Simulation summary

r2SCAN run on F_O in amorphous In-Zn oxide (In:Zn = 1:2), mean value over the sites (remark: a learned potential made the glass; not checked against measurements) finished: reaction energy of filling the O vacancy (negative if favourable) (from ½F2, charge +2 when empty and +1 when filled, Fermi level at the conduction band minimum) = -3.93 eV
HSE06 ΔSCF on r2SCAN+rVV10 geometries run on (101)-oriented α-cristobalite SiO₂ with a single-silanol surface concentration of 4.9 × 10¹⁴ cm⁻², O atom (in C2H6InO3; bonded to 2 O) of the adsorbed product of the step O-InMe2* + O3 → O-InMe(OOOMe)* (earlier: InMe3 binds at O-H and loses Me as CH4), θ = 0.61 nm⁻² (remark: its lab check passed, but had no case like this; the product may have lower forms) finished: core-level O 1s binding energy (from the vacuum level of the adsorbate-free surface, calibrated to one measured line) = 540.54 eV, core-level O 1s binding-energy shift (relative to the substrate's own line) = 2.59 eV
harmonic transition-state theory on rev-vdW-DF2 run on reaction Rh(EtCp)(chd)* + O* → Rh(cyclo[CH2CHCHCHCHCH])(EtCp)* + OH* on Rh(211), chd: 1,3-cyclohexadiene (remark: this method missed its lab check on barriers; a bond is so stretched that an adsorbate may be little more than its pieces; the barrier may be too low, as DFT didn't follow the whole path; a much lower path may exist) finished: log10 of the backward rate constant in s⁻¹ (300 °C, per site at unit coverages) = -17.4
PBE0-D4//rev-vdW-DF2 run on solid iridium 2,4-pentanedionate (Ir(C5H7O2)3), hypothetical P21/c molecular crystal with 4 formula units in the primitive cell, packing taken from the Cr analog (remark: the same calculation in rev-vdW-DF2 missed its lab check on differences between like compounds; melting and decomposition are ignored; this method overstates metal-organics' vapor pressures, on average over tenfold) finished: log10 of the vapor pressure in Pa (25 °C) = -3.5, log10 of the vapor pressure in Pa (125 °C) = 2.1, log10 of the vapor pressure in Pa (175 °C) = 4.0, log10 of the vapor pressure in Pa (225 °C) = 5.4, sublimation temperature at a vapor pressure of 1 Torr = 398 K
ωB97M-V/SMD//B3LYP-D4 run on second transition state in the aqueous oxidation of the Si-Sn bond of SiF3-SnH3 (a cluster model of SiGeSn) by H2O2, 3 further explicit waters, etchant at 1 mol/L, multistep oxidation; at this point: Sn-O forms, Si-Sn breaks, O-O breaks and H transfer finished: Si-Sn Wiberg bond order (bond to the leaving group) = 0.84, intrinsic atomic orbital charge on the central Si = 1.63 e, intrinsic atomic orbital charge on the leaving Sn = 0.38 e
scalar-relativistic r2SCAN run on two-atom system of uncharged Al and I in free space, energetically lowest electronic state obtained finished: highest occupied orbital energy (2 Å apart) = -5.04 eV, highest occupied orbital energy (2.2 Å apart) = -5.43 eV
HSE06 ΔSCF run on amorphous InGaZnO₄ with an amorphous SiO₂ overlayer (model #2), O atom (bonded to 2 Ga at 1.93 to 1.99 Å and 2 Zn at 2.11 Å; 3.9 Å from the defect's centre; 3.9 Å into the amorphous InGaZnO4 from the interface) at N on O's site with added H (charge 0; 0.6 Å into the amorphous InGaZnO4 from the interface) in a stack (remark: atoms' shifts narrowly missed their lab check; one small model of the interface) finished: core-level O 1s binding-energy shift (relative to the mean line inside the amorphous InGaZnO4 without the defect) = 0.69 eV
r2SCAN-D4//ωB97X-D3(BJ) run on gaseous Mo(CO)3(CNMe), name: tricarbonyl(methyl isocyanide)molybdenum (remark: not checked against measurements) finished: adiabatic ionization energy = 7.42 eV, vertical electron affinity = 1.00 eV, adiabatic electron affinity = 1.44 eV, anion vertical detachment energy = 1.92 eV
HSE06 ΔSCF on r2SCAN geometries run on amorphous In-Zn oxide (In:Zn = 1:5), metal atom (of those within 4 Å) whose 1s level changes most at an O vacancy (charge +2) (remark: not checked against measurements; a learned potential made the glass; without the cell's charged background, about 0.2 eV higher per unit of positive charge; some sites include a lasting rearrangement of the glass) finished: core-level Zn 2p binding-energy shift (relative to its element's mean in the defect-free film, mean over 7 sites where that is Zn) = 0.58 eV, core-level Zn 2p binding-energy shift (relative to its element's mean in the defect-free film, lowest of 7 sites where that is Zn) = -0.07 eV, core-level Zn 2p binding-energy shift (relative to its element's mean in the defect-free film, highest of 7 sites where that is Zn) = 1.02 eV
transition-state theory on r2SCAN+rVV10 run on bare W(110) slab, reaction Et2S → C2H5S* + C2H5* (Et2S = diethyl sulfide), A = 1.13 nm², P = 10 Pa (remark: this method missed its lab check on sticking probabilities; with estimated vibrations) finished: log10 of the prefactor of the reaction from the adsorbed state in s⁻¹ (250 °C) = 13.0, log10 of the rate constant of the reaction from the adsorbed state in s⁻¹ (250 °C) = 6.0
HISS run on wurtzite gallium(III) nitride, Sc on the Ga site paired with a missing N atom (ScGa–VN), net spin moment: 0 μB for charge +1, 1 μB for charge 0 (remark: such values missed their lab check) finished: emission width at 0 K (hole capture at charge 0) = 0.41 eV
HSE06 run on H interstitial in 2:3:1 (In:Ga:Zn) amorphous In-Ga-Zn oxide, electron chemical potential at the CBM, ½H₂ as the reservoir (remark: a learned potential made the glass; not checked against measurements; some of its traps are shallow in r2SCAN, and may ionise in a larger cell) finished: standard deviation over sites of the formation energy (charge -1) = 0.46 eV
transition-state theory on r2SCAN-D4//PBE0-D3(BJ) run on the gas-phase reaction BMe2(OtBu) → BMe2(OH) + Me2C=CH2 (remark: not checked against measurements) finished: log10 of the high-pressure rate constant in s⁻¹ (200 °C) = -8.1, log10 of the high-pressure rate constant in s⁻¹ (300 °C) = -4.2, log10 of the high-pressure rate constant in s⁻¹ (400 °C) = -1.5
optB86b-vdW on r2SCAN geometries run on zirconium mononitride (ZrN) in Fm3̄m, Al diffusion by exchange with a vacancy, substitutional on the Zr site, paired with V_Zr (remark: the same calculation in r2SCAN missed its lab check) finished: activation energy of diffusion at a fixed vacancy concentration = 3.81 eV
r2SCAN run on the bcc Mo(110) / C40 TaSi2(0001) junction, listed from the bottom up, matched at 11:4 surface cells, strained by up to 2.2%, each crystal's close-packed rows turned from the last one's by 11° (remark: an idealized interface) finished: net Bader charge per area of the lower Mo = 0.8 e/nm², net Bader charge per area of the upper TaSi2 = -0.8 e/nm²
ωB97M-V//r2SCAN+rVV10 run on non-crystalline Si₃N₄ with 4.3 surface NH₂ and 4.3 surface NH per square nanometer, reaction N-H* + MoO2Cl2 → N-MoO2Cl* + HCl at a full inhibitor layer of benzenethiol (bound by PhSH + NH2* → C6H5S* + NH3; 3.4 per nm²), less one molecule per cell,, 1.16 nm² periodic slab model (remark: not checked against measurements; its edge-sharing tetrahedra may be unusually reactive; one patch of a glass that a learned potential made; the slab has a lower form) finished: transition-state energy (relative to the separated reactants) = 0.49 eV, activation barrier (from the adsorbed state) = 1.49 eV
HSE06 on r2SCAN geometries run on amorphous In-Ga mixed oxide with a molar In-to-Ga ratio of 1:1, O atom (bonded to 3 In and 1 Ga; 3.55 Å from the defect) at interstitial H (charge +1; as a hydroxyl; nearest metals Ga at 2.4 Å, In at 2.7 Å, In at 2.8 Å, Ga at 3.1 Å and Ga at 3.3 Å) (remark: such values missed their lab check; a learned potential made the glass) finished: quadrupole coupling C_Q of ¹⁷O = -2.54 MHz
RPBE//r2SCAN+rVV10 run on bare buckled-dimer Ge(100), p(2×2) cell, following HCl adsorption to 6.3 × 10¹⁴ molecules cm⁻², reaction HCl(g) → HCl(surface, split or whole), in-plane supercell area: 1.28 nm2 (remark: r2SCAN+rVV10 missed its lab check on metals; a rebuilt layer, which a real surface needn't reach) finished: mean reaction energy (from zero up to this coverage) = -0.59 eV, mean reaction energy (from 4.7 per nm² up to this coverage) = 0.05 eV
LAK on r2SCAN geometries run on a-InGaZnO₄ at a low density of 5.24 g/cm³, Zn atom (bonded to 4 O; 3.88 Å from the defect) at interstitial H (charge -1; as H on metal; nearest metals Zn at 1.6 Å, Zn at 1.8 Å, Zn at 3.3 Å, Ga at 3.4 Å and Ga at 3.7 Å) (remark: such values missed their lab check; a learned potential made the glass; usually not the lowest form at this charge) finished: quadrupole coupling C_Q of ⁶⁷Zn = 35.7 MHz
B3LYP-D4/C-PCM with no outer waters run on aqueous [Zn(C6H6O7)(H2O)3], octahedral, singlet, ligand bound by 1 alcohol OH and 2 carboxyl O, protonated at carboxyl O and coordinated alcohol O; ligand, in any protonation state: citrate finished: highest harmonic wavenumber = 3827 cm-1
r2SCAN-D4//ωB97X-D3(BJ) run on the gas-phase dissociative electron attachment e⁻ + HCO → CH + O⁻ (remark: not checked against measurements) finished: thermochemical threshold energy at 0 K = 7.03 eV
r2SCAN+rVV10 run on amorphous HfO₂ surface with an OH density of 6.7 nm⁻², reaction O-H* + HfCp(NMe2)3 → O-Hf(C5H5)(NMe2)2* + HNMe2 (HfCp(NMe2)3 = (cyclopentadienyl)tris(dimethylamido)hafnium) at a full inhibitor layer of ethanethiol (bound by EtSH + OH* → C2H5S* + H2O; 3.3 per nm²), less one molecule per cell,, 1.19 nm² periodic slab model (remark: one patch of a glass that a learned potential made) finished: Bader charge of the reacting O atom at the transition state = -1.33 e, Bader charge of the reacting H atom at the transition state = 0.56 e, Bader charge of the reacting Hf atom at the transition state = 2.42 e, Bader charge of the reacting N atom at the transition state = -1.24 e
r2SCAN-D4//ωB97X-D3(BJ) run on gas-phase dissociation ScEtCl2 → ScEtCl + Cl (remark: not checked against measurements) finished: bond dissociation energy at 0 K = 5.42 eV
rev-vdW-DF2 run on an adlayer of atomic Pt on Si-terminated PtSi(011) (axes b < a < c), 1.58 nm² cell (remark: not checked against measurements; the surface itself rearranges; may be far too high, as forms that rebuild the surface were set aside) finished: mean formation energy per adsorbate (17.7 per nm², against Pt(s)) = 0.01 eV